First-principles data

Compound	Space group	Case	Theory	Remark	Result
wurtzite AlN	P63mc, hexagonal	Al-site Li (Li(Al)), charge -1, spin 1/2, about C3v symmetry, nucleus: N with 3 Al at 1.82 to 1.85 Å and 1 Li at 1.95 Å, 3.34 Å from the atom with the most spin, mean of 3 alike	HSE	-	isotropic hyperfine parameter A_iso of ¹⁴N 2.71 MHz; ¹⁴N anisotropic hyperfine constant b (A∥ = a + 2b) 1.83 MHz; N↑ − N↓ in the atom's Voronoi cell 0.033 electrons; atomic s spin population ρs (PAW sphere) 0.001 electrons; integrated p spin density inside the atomic PAW sphere 0.024 electrons
zinc-blende BN	-	O–vacancy defect pair (O(N)–V(B)), charge +1, spin 3/2, about C3v symmetry, nucleus: N with 3 B at 1.53 Å, with the most spin, mean of 3 alike	r2SCAN on HSE06 geometries	a state with opposed spins is lower; not HSE06's ground state; in a test radical the isotropic part was over 25% off the all-electron value	isotropic hyperfine parameter A_iso of ¹⁴N 20.1 MHz; ¹⁴N anisotropic hyperfine constant b (A∥ = a + 2b) 12.3 MHz
alpha-GaN	-	As–Ca defect pair (As(N)–Ca(Ga)), charge +2, spin 1/2, about C1 symmetry, nucleus: N with 4 Ga at 1.94 to 1.97 Å, 3.28 Å from the atom with the most spin	DD-PBE0 on HSE06 geometries	-	isotropic hyperfine parameter A_iso of ¹⁴N 8.86 MHz; ¹⁴N anisotropic hyperfine constant b (A∥ = a + 2b) 3.38 MHz; CQ(¹⁴N) 0.46 MHz; N↑ − N↓ in the atom's Voronoi cell 0.066 electrons